DFT results

K2GaScO4 in #10; r²SCAN+rVV10; V/N 12.7 Å3/atom